trigonal PdPtAg in P3m1, No. 156
functional: r2SCAN meta-GGA
bare intraband plasma frequency ħω_p: 6.48 eV
minimum unscreened plasma energy over polarizations: 5.35 eV
lowest plasmon energy: 23.86 eV
plasmonic figure of merit −ε′/ε″ at 633 nm: 0.78
total solar absorptance of an opaque surface: 28 %
T_vis of a 10 nm film: 27 %

orthorhombic Ca2GeN in Cmcm, No. 63
functional: r2SCAN meta-GGA
bare intraband plasma frequency ħω_p: 4.02 eV
minimum unscreened plasma energy over polarizations: 0.54 eV
lowest plasmon energy: 2.69 eV
extent of the optically clear region above the plasmon energy: 0.00 eV
total solar absorptance of an opaque surface: 50 %
T_vis of a 10 nm film: 46 %

LaY3B24 in Pmmm
functional: r2SCAN meta-GGA
bare intraband plasma frequency ħω_p: 5.53 eV
minimum unscreened plasma energy over polarizations: 5.34 eV
lowest plasmon energy: 1.88 eV
extent of the optically clear region above the plasmon energy: 0.18 eV
total solar absorptance of an opaque surface: 43 %
T_vis of a 10 nm film: 78 %

cubic TbBi in Fm-3m, No. 225
functional: r2SCAN+rVV10
bare intraband plasma frequency ħω_p: 2.39 eV
lowest plasmon energy: 12.98 eV
total solar absorptance of an opaque surface: 58 %
T_vis of a 10 nm film: 32 %
mean imaginary part of the interband dielectric function from 800 to 2500 nm: 11

tetragonal CaHf2Pd9 in P4/mmm, No. 123
functional: r2SCAN meta-GGA
bare intraband plasma frequency ħω_p: 3.53 eV
lowest plasmon energy: 9.56 eV
total solar absorptance of an opaque surface: 48 %
T_vis of a 10 nm film: 11 %
width of the energy range where the principal components of Re ε differ in sign: 0.00 eV
mean imaginary part of the interband dielectric function from 800 to 2500 nm: 13

USbAs in P4/nmm
functional: r2SCAN meta-GGA
bare intraband plasma frequency ħω_p: 2.40 eV
lowest plasmon energy: 16.77 eV
total solar absorptance of an opaque surface: 44 %
T_vis of a 10 nm film: 25 %
mean imaginary part of the interband dielectric function from 800 to 2500 nm: 35

Y2Ir4ZnGe3 in P-4m2
functional: r2SCAN meta-GGA
bare intraband plasma frequency ħω_p: 3.95 eV
minimum unscreened plasma energy over polarizations: 3.27 eV
lowest plasmon energy: 18.79 eV
total solar absorptance of an opaque surface: 45 %
T_vis of a 10 nm film: 23 %
width of the energy range where the principal components of Re ε differ in sign: 0.00 eV

orthorhombic Zr2B3 in Cmcm, No. 63
functional: r2SCAN meta-GGA
bare intraband plasma frequency ħω_p: 4.06 eV
minimum unscreened plasma energy over polarizations: 3.40 eV
lowest plasmon energy: 20.33 eV
total solar absorptance of an opaque surface: 48 %
T_vis of a 10 nm film: 24 %
width of the energy range where the principal components of Re ε differ in sign: 0.00 eV

cubic PdIn2 in Fm-3m, No. 225
functional: r2SCAN meta-GGA
bare intraband plasma frequency ħω_p: 8.20 eV
lowest plasmon energy: 11.90 eV
plasmonic figure of merit −ε′/ε″ at 633 nm: 1.3
total solar absorptance of an opaque surface: 22 %
T_vis of a 10 nm film: 36 %
mean imaginary part of the interband dielectric function from 800 to 2500 nm: 18

orthorhombic HfZrNi in Ima2, No. 46
functional: r2SCAN meta-GGA
bare intraband plasma frequency ħω_p: 2.44 eV
minimum unscreened plasma energy over polarizations: 2.37 eV
lowest plasmon energy: 16.32 eV
plasmonic figure of merit −ε′/ε″ at 633 nm: 0.34
total solar absorptance of an opaque surface: 34 %
T_vis of a 10 nm film: 22 %

tetragonal Ba2TaNb4O9 in P4/mmm, No. 123
functional: r2SCAN meta-GGA
bare intraband plasma frequency ħω_p: 3.05 eV
minimum unscreened plasma energy over polarizations: 0.85 eV
lowest plasmon energy: 13.49 eV
interband absorption edge: 0.69 eV
total solar absorptance of an opaque surface: 62 %
T_vis of a 10 nm film: 51 %

cubic Ba4CaB3N6 in Im-3m, No. 229
functional: r2SCAN meta-GGA
bare intraband plasma frequency ħω_p: 1.64 eV
lowest plasmon energy: 1.22 eV
extent of the optically clear region above the plasmon energy: 0.54 eV
total solar absorptance of an opaque surface: 78 %
T_vis of a 10 nm film: 90 %
mean imaginary part of the interband dielectric function from 800 to 2500 nm: 4.8

Zr2PtSi2 in C2/m
functional: r2SCAN meta-GGA
bare intraband plasma frequency ħω_p: 2.88 eV
minimum unscreened plasma energy over polarizations: 2.71 eV
lowest plasmon energy: 18.67 eV
total solar absorptance of an opaque surface: 47 %
T_vis of a 10 nm film: 24 %
width of the energy range where the principal components of Re ε differ in sign: 0.00 eV

LaNiPtZn in R3m
functional: r2SCAN meta-GGA
bare intraband plasma frequency ħω_p: 4.13 eV
minimum unscreened plasma energy over polarizations: 3.10 eV
lowest plasmon energy: 8.42 eV
plasmonic figure of merit −ε′/ε″ at 633 nm: 0.29
total solar absorptance of an opaque surface: 40 %
T_vis of a 10 nm film: 26 %

tetragonal YTi2Ge2 in I4/mmm, No. 139
functional: r2SCAN meta-GGA
bare intraband plasma frequency ħω_p: 3.09 eV
minimum unscreened plasma energy over polarizations: 2.56 eV
lowest plasmon energy: 16.38 eV
total solar absorptance of an opaque surface: 52 %
T_vis of a 10 nm film: 25 %
width of the energy range where the principal components of Re ε differ in sign: 0.00 eV

tetragonal ScTi2Co2 in P4/mbm, No. 127
functional: r2SCAN meta-GGA
bare intraband plasma frequency ħω_p: 2.46 eV
minimum unscreened plasma energy over polarizations: 2.09 eV
lowest plasmon energy: 14.30 eV
total solar absorptance of an opaque surface: 43 %
T_vis of a 10 nm film: 19 %
width of the energy range where the principal components of Re ε differ in sign: 0.00 eV